At the r2SCAN+D3(BJ) level, the CaBe2Ge2(100) surface (space group P4/nmm) (t_film = 10.1 Å) shows a work function φ of 4.15 eV.